Calculated properties

Cu1 F1 S1 Sr1 (P4/nmm) was studied in r2SCAN+D4, where its energy of formation equals -2.34 eV/atom.